Simulation summary

Crystal, Space group, System, Functional, Remark, Result
free-standing 2H-MoS₂ monolayer containing Y_Mo beside V_S, -, -, HSE, "such sites, shapes and spins missed their lab check", "d_min(Y–S) in charge state +1 2.56 Å; Bader (QTAIM) charge of the Y atom, q = +1 1.81 e; d_min(Y–S) in charge state 0 2.59 Å; Bader (QTAIM) charge of the Y atom, q = 0 1.78 e; d_min(Y–S) in charge state -1 2.58 Å; Bader (QTAIM) charge of the Y atom, q = -1 1.77 e"
2H-WS2, P63/mmc, Y on W's site, r2SCAN+rVV10, this charge state isn't settled, "nearest-neighbour distance dNN of Y (neighbour: S), charge 0 2.56 Å; distance of the Y atom from the lattice site, charge 0 0.02 Å"